DFT results

Calculations on the O atom (of those within 4 Å) whose 1s level changes most at an O vacancy (charge 0) in amorphous mixed oxide of indium, gallium and zinc in the atomic proportions 1:1:2 with r2SCAN with half a core hole (remark: such values missed their lab check; a learned potential made the glass; some sites may ionize in a larger cell; some sites aren't minima in HSE06; some sites include a lasting rearrangement of the glass) yield a 1σ spread of the O K-edge absorption centroid over 32 sites of 0.31 eV, a normalized first moment of the O K-edge XAS (528 to 548 eV, 1 eV broadening, aligned to the measured ZnO peak), averaged across the 4 sites with bonds to 2 Ga and 1 Zn of 539.10 eV, a normalized first moment of the O K-edge XAS (528 to 548 eV, 1 eV broadening, aligned to the measured ZnO peak), averaged across the 3 sites with bonds to 1 Ga and 3 Zn of 538.87 eV, an E_centroid (O K-edge XAS, 528–548 eV, 1 eV broadening, calibrated to expt. ZnO peak, avg. of the 3 sites bonded to 1 In + 1 Ga + 1 Zn) of 538.84 eV, an E_centroid (O K-edge XAS, 528–548 eV, 1 eV broadening, calibrated to expt. ZnO peak, avg. of the 7 sites bonded to 1 In + 1 Ga + 2 Zn) of 538.65 eV and a normalized first moment of the O K-edge XAS (528 to 548 eV, 1 eV broadening, aligned to the measured ZnO peak), averaged across the 3 sites with bonds to 1 In and 3 Zn of 538.81 eV.